compound  space group  system  theory  remark  result
NbRu₃ intermetallic  P6₃/mmc, hexagonal  -  MACE-MPA-0 (machine-learned potential)  without LO-TO splitting  highest Γ-point phonon frequency 187 1/cm
HfZr₂ intermetallic  P6/mmm, hexagonal  -1.5% biaxial strain in the (0001) plane  rev-vdW-DF2  -  density of states within about 0.2 eV of the Fermi energy 0.718 states/eV per atom; ⟨vF⟩ 4.157 10⁵ m/s; E_strain 7.548 meV/atom; direction-averaged in-plane stress σip (positive for tension) -3.780 GPa
Ta3Mo2Rh  P4/mmm  -  PET-OMAD-S (machine-learned potential)  -  C44 65.75 GPa; Poisson's ratio νH in the Hill approximation 0.351; longitudinal wave velocity of the polycrystalline aggregate 4.745 km s⁻¹; transverse sound velocity vt of the polycrystalline aggregate 2.271 km s⁻¹; θD from the mean sound velocity 300.9 K
copper arsenide (Cu₂As)  Fm3̄m, cubic  on the lattice of Rh2As  DFT (r2SCAN)  -  average distance from each atom to its closest neighbor 2.464 Å; mean distance d_avg of the 4 nearest atoms from the Cu site 2.464 Å
calcium lead oxide (Ca₂Pb₃O₈)  C2/m, monoclinic  at 5 GPa  vdW-DF3-opt2  -  cell volume per atom 14.7 A^3/atom
MgZrCuZn intermetallic  F4̄3m, cubic  -  DFT (LDA)  -  density of states within about 0.2 eV of the Fermi energy 0.399 states/eV per atom; ⟨vF⟩ 6.101 10⁵ m/s
ordered Ta₀.₇₅Nb₀.₂₅Cr₂  P4̄m2, tetragonal  -  r²SCAN+rVV10  doubtful: it includes the strain energy of another functional's geometry  enthalpy of mixing ΔH_mix from the Fd3̄m end members TaCr₂ and NbCr₂ 0.075 meV/atom
Au2Ga2S3Se  C2  -  DFT (LDA)  -  cell volume per atom 20.7 A^3/atom
ordered PbS₀.₄Se₀.₄Te₀.₂  R3m, rhombohedral  -  hybrid DFT (HSE06)  -  cell volume per atom 29.2 A^3/atom
InAg2Sb  Pmmm  -  DFT (PBEsol)  -  formation energy from the elements 0.13 eV/atom
CaLaAgCu intermetallic  F4̄3m, cubic  -  PET-OMAD-S (machine-learned potential)  without LO-TO splitting  highest Γ-point phonon frequency 169 1/cm
Sc₂Cu₃Zn intermetallic  P3̄m1, trigonal  -  r²SCAN+SOC  -  cell volume per atom 15.4 A^3/atom